Computed values

Cu14ZnIn [P4/mmm], neutral Cu vacancy (site 4 of 5), 32 atoms per supercell, pure elements as reference | r²SCAN+rVV10 | formation energy: 1.37 eV
LaPd2Sb2 [Cmme], Y substituting for La, 1 in 6 | PET-MAD-S 1.6 (machine-learned potential) | substitutional energy: 0.99 eV
Au3Cu [Pm-3m], Ag substituting for Au, 1 in 24 | AM05 (remark: doubtful: it includes the strain energy of another functional's geometry) | substitutional energy: 0.01 eV
TiNbNi2Zn2, (10-10) film, about 15 Å thick | DFT (PBEsol) | E_vac − EF: 4.88 eV
ZnInPSe [R3m] | hybrid DFT (HSE06) | theoretical band-gap energy: 1.73 eV
Pd2AlS3 [Cm] | hybrid DFT (HSE06) (remark: doubtful: it includes the strain energy of another functional's geometry) | E_form: -0.69 eV per atom
ZrPt3Al2 [P63/mmc], Zn incorporated on the Al sublattice, site fraction 1/12 | optPBE-vdW | D(E) averaged from about 0.4 eV below to about 0.4 eV above EF: 0.429 states/eV per atom
HfFe4Pd [F-43m], neutral Hf-on-Pd antisite defect, 24-site supercell | PBEsol+DMFT | max. long-lived d moment (PM state): 1.492 μ_B | largest equal-time local magnetic moment of any d shell: 2.221 μ_B
V4MnMo3 [Im-3m] | DFT (PBEsol) | E_form: -0.14 eV per atom
MoCo2Pt [I-4m2] | DFT (r2SCAN) | volume per atom: 13.1 Å^3/atom
ScGe2TaO8 [I-4m2] | SevenNet-0+D3(BJ) (machine-learned potential) | elastic constant C44: 68.99 GPa | highest zone-center phonon frequency of the computed cell: 887.9 1/cm | ν (Hill average): 0.329 | vL (polycrystal): 7.168 km/s | transverse acoustic velocity vT in polycrystalline form: 3.620 km/s | Debye temperature (elastic): 537.3 K
α-MnMoO4 [C2/m], Al substituting for Mn (site 2 of 2), 25% Al | hybrid DFT (HSE06) (remark: not the ground state) | theoretical max. energy gap near EF: 1.247 eV | theoretical energy separation between the highest filled and lowest empty states: 1.167 eV | total spin magnetic moment of the cell: 16 μ_B | highest spin magnetic moment among all atomic sites: 4.533 μ_B
Hf2ZrCr2N5 [R-3m], neutral N vacancy (next to 6 Cr), 40-atom cell | PBEsol+DMFT | max. long-lived d moment (PM state): 2.403 μ_B | largest equal-time local magnetic moment of any d shell: 2.748 μ_B
YAg6Al4 [P-6m2], neutral Ag self-interstitial, 33-site supercell | r²SCAN+SOC | D(E) averaged from about 0.4 eV below to about 0.4 eV above EF: 0.274 states/eV per atom
Zr2Rh2Au (100) surface [P4/mbm], 11.0 Å thick film | r²SCAN+SOC (remark: doubtful: the cells may differ in a second way, such as a distortion that only some of them made, so their differences needn't come from the stated change) | D(E) averaged from about 0.2 eV below to about 0.2 eV above EF: 0.527 states/eV per atom
SnNb2O6 [C2/c], (001) surface, 11.1 Å film | hybrid DFT (HSE06) | CBM depth below vacuum: 3.98 eV
LaYInGa [P4mm] | DFT (LDA) (remark: doubtful: it includes the strain energy of another functional's geometry) | E_form: -0.58 eV per atom
Ag3AsS4 [Pmn21], Zn substituting for Ag (site 2 of 2), 1 in 12 | DFT (r2SCAN) | unit-cell parameter a: 7.858 Å | unit-cell edge length b: 6.820 Å | cell parameter along the c axis: 6.640 Å | mean distance between the dopant and its 4 nearest neighbours: 2.356 Å | relative variation of the volume per atom: -1.644 %
AgZn4 [I4/mmm] | PET-OMat-S (machine-learned potential) | wavenumber of the lowest-lying optical phonon at the Brillouin zone centre (negative if imaginary): 53.85 1/cm
Sr2FeNbO6 [P21/c] | GAM (remark: not the ground state) | theoretical band-gap energy: 0.60 eV; vs expt.: Sr2FeNbO6 (cubic double perovskite, Fm-3m): band gap = 2.06 eV
TaNi2Al, (110) film, about 13 Å thick, with Co for the outermost Ni | DFT (PBEsol) | average nearest-neighbor distance: 2.493 Å | separation of the outermost nuclei along the surface normal: 10.60 Å | minimum distance d_min from a substitution site to any atom in the rest of the slab: 2.395 Å
Zr8Cu [I4/mmm], (001) surface, 6.3 Å film | DFT (PBEsol) | D(E) averaged from about 0.2 eV below to about 0.2 eV above EF: 1.367 states/eV per atom
Y2O3 [C2/m] | DFT (r2SCAN) | electron effective mass: 0.80 m₀
CsFeGaF6 (11-20) surface [P312], 8.1 Å thick film | hybrid DFT (HSE06) | highest spin magnetic moment among all atomic sites: 3.614 μ_B